DFT results

At the r²SCAN+rVV10 and r²SCAN level, BS (space group #164) shows a position of the strongest infrared absorption band of 652 cm-1, an integrated intensity of the strongest infrared absorption band of 338 km/mol, a sum of IR intensities of 342 km/mol and a maximum polar-mode LO frequency ωLO of 707 cm-1. At the DFT (r2SCAN) level, Bi2ZnPtO6 (space group P21/c) shows a position of the strongest infrared absorption band of 359 cm-1, an integrated intensity of the strongest infrared absorption band of 1117 km/mol, a sum of IR intensities of 8231 km/mol and a maximum polar-mode LO frequency ωLO of 607 cm-1. According to r²SCAN+rVV10 and r²SCAN, Hf₂TeS₆ (space group #12) has a position of the strongest infrared absorption band of 134 cm-1, an integrated intensity of the strongest infrared absorption band of 2722 km/mol, a sum of IR intensities of 7070 km/mol and a maximum polar-mode LO frequency ωLO of 329 cm-1. At the DFT (r2SCAN) level, ZnIr2S4 (space group Fd-3m) shows a position of the strongest infrared absorption band of 326 cm-1, an integrated intensity of the strongest infrared absorption band of 222 km/mol, a sum of IR intensities of 382 km/mol and a maximum polar-mode LO frequency ωLO of 360 cm-1. According to r²SCAN+U and HSE06, FeZn₂SbO₆ (space group #146) has a position of the strongest infrared absorption band of 407 cm-1, an integrated intensity of the strongest infrared absorption band of 2818 km/mol, a sum of IR intensities of 8143 km/mol and a maximum polar-mode LO frequency ωLO of 724 cm-1. According to r²SCAN and HSE06, spinel Cr₂CdSe₄ (space group #227) has a position of the strongest infrared absorption band of 256 cm-1, an integrated intensity of the strongest infrared absorption band of 918 km/mol, a sum of IR intensities of 1119 km/mol and a maximum polar-mode LO frequency ωLO of 287 cm-1. At the r²SCAN+U and HSE06 level, V₅CoO₁₂ (space group #1) shows a position of the strongest infrared absorption band of 669 cm-1, an integrated intensity of the strongest infrared absorption band of 9315 km/mol, a sum of IR intensities of 19947 km/mol and a maximum polar-mode LO frequency ωLO of 963 cm-1. According to r²SCAN+U and HSE06, FeAu3O6 (space group C2/m) has a position of the strongest infrared absorption band of 666 cm-1, an integrated intensity of the strongest infrared absorption band of 2145 km/mol, a sum of IR intensities of 5688 km/mol and a maximum polar-mode LO frequency ωLO of 746 cm-1. At the DFT (r2SCAN) level, YCuSe2 (space group C2/m) shows a position of the strongest infrared absorption band of 161 cm-1, an integrated intensity of the strongest infrared absorption band of 293 km/mol, a sum of IR intensities of 914 km/mol and a maximum polar-mode LO frequency ωLO of 236 cm-1. At the DFT (r2SCAN) level, NASICON-type AgZr₂P₃O₁₂ shows a position of the strongest infrared absorption band of 1000 cm-1, an integrated intensity of the strongest infrared absorption band of 9702 km/mol, a sum of IR intensities of 21487 km/mol and a maximum polar-mode LO frequency ωLO of 1240 cm-1. According to r²SCAN+U and HSE06, V₅MgO₁₀ (space group #1) has a position of the strongest infrared absorption band of 548 cm-1, an integrated intensity of the strongest infrared absorption band of 3117 km/mol, a sum of IR intensities of 18471 km/mol and a maximum polar-mode LO frequency ωLO of 841 cm-1. At the r²SCAN+rVV10 and r²SCAN level, AlLa₃S₆ (space group #36) shows a position of the strongest infrared absorption band of 215 cm-1, an integrated intensity of the strongest infrared absorption band of 596 km/mol, a sum of IR intensities of 5106 km/mol and a maximum polar-mode LO frequency ωLO of 467 cm-1. According to DFT (r2SCAN), TaTeO5 (space group P1) has a position of the strongest infrared absorption band of 734 cm-1, an integrated intensity of the strongest infrared absorption band of 1084 km/mol, a sum of IR intensities of 10735 km/mol and a maximum polar-mode LO frequency ωLO of 948 cm-1. According to DFT (r2SCAN), Sn₂ZnCdCu₄S₈ (space group #111) has a position of the strongest infrared absorption band of 228 cm-1, an integrated intensity of the strongest infrared absorption band of 1209 km/mol, a sum of IR intensities of 3557 km/mol and a maximum polar-mode LO frequency ωLO of 356 cm-1. At the DFT (r2SCAN) level, orthorhombic Ba₂P₂O₇ shows a position of the strongest infrared absorption band of 1084 cm-1, an integrated intensity of the strongest infrared absorption band of 1403 km/mol, a sum of IR intensities of 6786 km/mol and a maximum polar-mode LO frequency ωLO of 1173 cm-1. According to DFT (r2SCAN), PtAgPS₂ (space group #36) has a position of the strongest infrared absorption band of 280 cm-1, an integrated intensity of the strongest infrared absorption band of 300 km/mol, a sum of IR intensities of 1321 km/mol and a maximum polar-mode LO frequency ωLO of 520 cm-1.